Calculated properties

| Formula | Symmetry | System | Theory | Remark | Result |
|---|---|---|---|---|---|
| FeNiB2 | Pmn21 | (010) surface, 5.1 Å film | DFT (PBEsol) | doubtful | density of states within about 0.2 eV of the Fermi level 0.795 states/eV per atom |
| SnSb2S2Te2 | - | sheet, under -0.5% of biaxial strain in its plane | DFT (PBEsol) | doubtful | electron affinity 4.05 eV |
| C14 HfAl2 (10-10) | P63/mmc | 9.1-Å-thick slab | DFT (PBE) | - | mean distance to the nearest neighbour 2.729 Å; distance between the film's outermost nuclei 8.066 Å; shortest distance between two atoms 2.476 Å |
| ordered Zr0.2Ti0.8N (001) | Immm | 15.1-Å-thick slab | DFT (r2SCAN) | - | density of states within about 0.2 eV of the Fermi level 0.422 states/eV per atom |